First-principles data

r2SCAN on HSE06 geometries gives a Si-for-N substitution (SiN) in wurtzite GaN (charge 0, spin 1/2, about C1 symmetry, nucleus: Ga with 3 N at 1.95 Å and 1 Si at 2.22 Å, 2.22 Å from the atom with the most spin) (remark: the isotropic part lacks core polarization; in a test radical the isotropic part was over 25% off the all-electron value) an A_iso(⁶⁹Ga) of -56.5 MHz and an axial hyperfine coupling constant b of ⁶⁹Ga (with A∥ = a + 2b) of -2.44 MHz.
DD-PBE0 on HSE06 geometries predicts that an Al–vacancy defect pair (AlZn–VIn) in ZnGaInO4 [P2/m] (Ga and Zn ordered in rows, charge -1, spin 1/2, on the In site with 6 O at a mean 2.19 Å, about Cs symmetry, nucleus: Ga with 5 O at 1.85 to 2.16 Å, 4.63 Å from the atom with the most spin, mean of 2 alike) (remark: the isotropic part lacks core polarization) has an A_iso(⁶⁹Ga) of -2.76 MHz and an axial hyperfine coupling constant b of ⁶⁹Ga (with A∥ = a + 2b) of 0.25 MHz.
PBEsol on HSE06 geometries gives C on O's site next to N on O's site in beta-Ga2O3 [C2/m] (charge 0, spin 1/2, on the O site with 3 Ga at a mean 1.87 Å and the O site with 3 Ga at a mean 1.87 Å, about Cs symmetry, nucleus: Ga with 4 O at 1.84 to 1.87 Å, 4.75 Å from the atom with the most spin, mean of 2 alike) (remark: this charge is never the stable one; the isotropic part lacks core polarization) an A_iso(⁶⁹Ga) of 18.3 MHz and an axial hyperfine coupling constant b of ⁶⁹Ga (with A∥ = a + 2b) of 1.74 MHz.